* interstitial Sb in amorphous BN with sp²-hybridized bonding, charge state 0, averaged over the lowest-energy site in each cell: DD-PBE0 on r2SCAN geometries (remark: not checked against measurements; the glass is a bond-switching model; the guest binds to a flaw of the glass in some cells; the glass settled further in some cells) insertion energy relative to an isolated Sb atom -1.52 eV
* NiSi (space group Pnma), Os on Ni's site: r²SCAN (remark: not checked against measurements) solution energy of Os relative to bulk Os and bulk Ni 0.33 eV
* Ru atom inserted into amorphous TiSi2O6, q = +1, midgap Fermi level, mean over the most stable site in each supercell: HSE06 on r2SCAN geometries (remark: not checked against measurements; a learned potential made the glass; charge or spin leaves the guest in some cells) insertion energy relative to an isolated Ru atom -3.31 eV
* MoSi2 (space group I4/mmm), Re on Si's site, rich limits set by the pure elements or spontaneous vacancies, ignoring other compounds: r²SCAN (remark: not checked against measurements; may not be converged with the cell's size) Re impurity formation energy in the Mo-rich limit, referenced to bulk Re 3.37 eV, Re impurity formation energy in the Si-rich limit, referenced to bulk Re 4.08 eV
* copper (space group Fm-3m, no. 225), substitutional K: optB86b-vdW on r2SCAN geometries (remark: not checked against measurements) solution energy of K relative to bulk K 3.76 eV
* amorphous GeS2, one NH3 molecule, at one cell's lowest site, centred 2.07 Å from the nearest atom of the undisturbed glass, closest contact N to Ge 1.98 Å: r2SCAN+rVV10 (remark: not checked against measurements; a learned potential made the glass; bonds of the glass change) incorporation energy relative to the isolated gas species (negative if bound) -1.29 eV, ΔZPE of dissolution 0.13 eV
* W atom inserted into amorphous Si2N2O, q = +1, midgap Fermi level, mean over the most stable site in each supercell: HSE06 on r2SCAN geometries (remark: not checked against measurements; a learned potential made the glass; the guest binds to a flaw of the glass in some cells) insertion energy relative to an isolated W atom -3.87 eV
* titanium silicocarbide (space group P63/mmc, no. 194), Ir in an interstitial position: RPBE on r2SCAN geometries (remark: not checked against measurements) solution energy of Ir relative to bulk Ir 0.18 eV
* molybdenum mononitride (space group Pnma, no. 62), substitutional Os impurity at the N site: r²SCAN (remark: not checked against measurements; the perfect host can distort, which makes this less sure) Os impurity formation energy, referenced to bulk Os and N2 8.14 eV
* tungsten semicarbide (space group P-31m, no. 162), substitutional Pt impurity at the C site, most stable of the symmetry-inequivalent sites, chemical-potential limits from the pure elements or the onset of spontaneous vacancies, other compounds neglected: optB86b-vdW on r2SCAN geometries (remark: not checked against measurements) Pt impurity formation energy in the W-rich limit, referenced to bulk Pt 4.54 eV, Pt impurity formation energy in the C-rich limit, referenced to bulk Pt 4.69 eV
* titanium monocarbide (space group Fm-3m, no. 225), substitutional Bi impurity at the Ti site: r²SCAN (remark: not checked against measurements) solution energy of Bi relative to bulk Bi and bulk Ti 9.74 eV
* vanadium mononitride (space group P-6m2, no. 187), substitutional Y impurity at the vanadium site: PBEsol on r2SCAN geometries (remark: not checked against measurements; a structure wasn't relaxed in its final electronic state) solution energy of Y relative to bulk Y and bulk V 3.87 eV